Calculated properties

DFT (r2SCAN) run on SiC (P63mc), Si on C's site at the threading edge (a-type) dislocation, 4H polytype, Burgers vector 1/3⟨11-20⟩, line along [0001], glide plane (1-100), lowest core structure found, one defect per 10.1 Å of line (remark: this method missed its lab check in Si; the clean core has a lower form, which was corrected for; may not be converged with the cell's size; a better reconstructed core would probably bind less) finished: binding energy to the dislocation (positive if they attract, Fermi level 0.69 eV above the valence band) = 5.84 eV, binding energy to the dislocation (positive if they attract, Fermi level 1.38 eV above the valence band) = 5.67 eV
DFT (r2SCAN) run on Si (Fd-3m), interstitial K at the perfect 60° dislocation, Burgers vector 1/2⟨110⟩, line along ⟨110⟩, glide plane (111), core structure: glide set, with a 5/7 ring and its core atoms paired along the line, one defect per 15.4 Å of line (remark: this method missed its lab check; the clean dislocation would itself be charged) finished: binding energy to the dislocation (positive if they attract, charge +1) = 4.51 eV